DFT results

Calculations on In3GaPAs3 (space group Cm) with PET-OMAD-S (machine-learned potential) yield an E$_{form}$ of -0.22 eV/atom.